Calculated properties

hydroxylated bixbyite In₂O₃(111) surface with 3.4 bridging OH groups per nm²; r²SCAN on r²SCAN+rVV10 geometries; optical dielectric constant ε_∞ at the center of a thin slab, perpendicular to the surface 4.3
zinc-blende ZnS(110), with one H2S for each top Zn, a third of them split into SH and H; r²SCAN on r²SCAN+rVV10 geometries (remark: the surface is metastable, as it has a lower form); optical dielectric constant ε_∞ at the center of a thin slab, perpendicular to the surface 5.5
amorphous ternary In-Zn-O oxide, In:Zn = 1:1 by atom count; DD-PBE0 (remark: a learned potential made the glass); ε_∞ 4.03
bare (110) surface of rutile SnO₂; r²SCAN on r²SCAN+rVV10 geometries; optical dielectric constant ε_∞ at the center of a thin slab, perpendicular to the surface 4.1
bare (1̄11) surface of monoclinic ZrO₂; r²SCAN on r²SCAN+rVV10 geometries; optical dielectric constant ε_∞ at the center of a thin slab, perpendicular to the surface 4.9
amorphous Ga-Zn oxide (Ga:Zn = 1:5); DD-PBE0 (remark: a learned potential made the glass); ε_∞ 3.47
pristine am-InGaZnO₄ surface; r²SCAN on r²SCAN+rVV10 geometries (remark: one small patch, and a learned potential made the glass); optical dielectric constant ε_∞ at the center of a thin slab, perpendicular to the surface 4.2
amorphous In-Ga-Zn oxide (In:Ga:Zn = 2:3:1); r2SCAN meta-GGA (remark: a learned potential made the glass); ε_∞ 3.91; density 5.81 g/cm³